Ga2InMg9 [P4/mmm, tetragonal], germanium substituting for gallium (Ge_Ga), sublattice concentration 1/8 by r²SCAN => substitution energy 0.0 eV
MoK2O3S [P-1, triclinic], phosphorus substituting for sulfur (P_S), sublattice concentration 1/4 by r2SCAN+D3(BJ) (remark: doubtful: it includes the strain energy of another functional's geometry) => substitution energy 3.1 eV
AgRhTe4 [P2/m, monoclinic], copper substituting for silver (Cu_Ag), sublattice concentration 1/4 by GGA-PBEsol => substitution energy 0.0 eV
Zn3Cd3S4Te2 [P3m1, trigonal], chlorine substituting for tellurium (Cl_Te) (site 2 of 2), sublattice concentration 1/8 by GGA-PBEsol => substitution energy 0.2 eV
InBi2Sb3Te9 [P3m1, trigonal], germanium substituting for bismuth (Ge_Bi) (site 1 of 2), sublattice concentration 1/6 by rVV10 => substitution energy 0.6 eV
Pt2SSe [P-4m2, tetragonal], chlorine substituting for sulfur (Cl_S), sublattice concentration 1/8 by vdW-DF2 (remark: doubtful: it includes the strain energy of another functional's geometry) => substitution energy 0.8 eV
La2Ir2Ni [C2/m], Pt substituting for Ir, 1 in 12 by r²SCAN => substitution energy -0.8 eV
Cu3Au-type Ir3V, ruthenium substituting for iridium (Ru_Ir), sublattice concentration 1/24 by r2SCAN+rVV10 => substitution energy 0.4 eV
GaIr3La2 [R-3m, rhombohedral], palladium substituting for iridium (Pd_Ir), sublattice concentration 1/12 by PET-OMat-S (machine-learned potential) => substitution energy -0.2 eV
Cd2Pb5Se2Te5 [Cm, monoclinic], phosphorus substituting for tellurium (P_Te) (site 2 of 5), sublattice concentration 1/15 by HSE06 (remark: doubtful: it includes the strain energy of another functional's geometry) => substitution energy 1.7 eV
Pt3B2 [R-3c, rhombohedral], gallium substituting for boron (Ga_B), sublattice concentration 1/16 by AM05 (remark: doubtful: it includes the strain energy of another functional's geometry) => substitution energy 0.3 eV
Ba2N2At [P-1], La substituting for Ba, 1 in 12 by PET-MAD-S 1.6 (machine-learned potential) => substitution energy -0.7 eV
Al3InTe4 [P63mc, hexagonal], arsenic substituting for tellurium (As_Te) (site 1 of 4), sublattice concentration 1/24 by LDA (remark: doubtful: it includes the strain energy of another functional's geometry) => substitution energy 0.8 eV
IrZrP [Pnma, orthorhombic], boron substituting for phosphorus (B_P), sublattice concentration 1/8 by r²SCAN => substitution energy 1.3 eV
InZnPt2Sr [I-4m2, tetragonal], mercury substituting for zinc (Hg_Zn), sublattice concentration 1/5 by r²SCAN => substitution energy 0.5 eV
Na2MnTeO6 [R3], F substituting for O (3-fold site), 1 in 24 by GGA-PBEsol => substitution energy -0.5 eV
TlHSnF6 [P1], Nb substituting for Sn, 1 in 4 by HSE06 (remark: doubtful: it includes the strain energy of another functional's geometry) => substitution energy -3.2 eV
Bi3Sr5 [P63/mcm, hexagonal], germanium substituting for bismuth (Ge_Bi), sublattice concentration 1/12 by r2SCAN+SOC (remark: doubtful: it includes the strain energy of another functional's geometry) => substitution energy 1.1 eV
Nb4Ti2CN5 [P1, triclinic], boron substituting for nitrogen (B_N) (site 1 of 5), sublattice concentration 1/15 by HSE06 (remark: doubtful: it includes the strain energy of another functional's geometry) => substitution energy 1.3 eV
In2AsSb [P1, triclinic], germanium substituting for antimony (Ge_Sb) (site 1 of 2), sublattice concentration 1/8 by r2SCAN+SOC (remark: doubtful: it includes the strain energy of another functional's geometry) => substitution energy 1.0 eV
hexagonal WSi2, cadmium substituting for silicon (Cd_Si), sublattice concentration 1/18 by r2SCAN-L (remark: doubtful: it includes the strain energy of another functional's geometry) => substitution energy 1.8 eV
InPd6Fe [P4/mmm, tetragonal], ruthenium substituting for iron (Ru_Fe), sublattice concentration 1/4 by PET-OMat-S (machine-learned potential) => substitution energy 1.1 eV
Ca2MgPt4Al3 [P-4m2], Li substituting for Mg, 1 in 4 by GGA-PBEsol => substitution energy 0.2 eV
Al8V4Sc [I4/mmm, tetragonal], zinc substituting for aluminum (Zn_Al) (10-fold site), sublattice concentration 1/16 by GGA-PBEsol (remark: doubtful: it relaxed to a cell whose proportions differ from the given one's by over 8%) => substitution energy 0.6 eV